DFT results

trigonal Sc1 Se2 Y1 [P-3m1, no. 164]
functional: DFT-PBEsol
electronic DOS in a window of about ±0.2 eV centered on the Fermi energy: 0.680 states/eV per atom
avg. Fermi velocity v_F: 3.687 10⁵ m/s
isotropic shear modulus μ (Hill approximation): 49.16 GPa
Hill-averaged Young's modulus: 124.1 GPa
elastic stiffness coefficient c11: 129.0 GPa
elastic stiffness coefficient c12: 48.26 GPa

tetragonal dizirconium silicide (Zr₂Si) [I4/mcm, no. 140], Ni_Si, 1 of 8 replaced
functional: DFT-PBEsol
electronic DOS in a window of about ±0.4 eV centered on the Fermi energy: 0.773 states/eV per atom